Calculated properties

Calculations on the (11-20) surface of Sn2Ge3Se2Te3 [R3m] (4.2 Å film) with HSE06 yield an average nearest-neighbor distance ⟨d$_{NN}$⟩ of 2.705 Å, a film thickness (nucleus to nucleus) of 2.000 Å and a minimum distance between any two atoms of 2.568 Å.
With vdW-DF2, we obtain for Sr2CaPt8Pd [C2/m] a D(E) averaged from about 0.4 eV below to about 0.4 eV above E$_F$ of 0.613 states/eV per atom.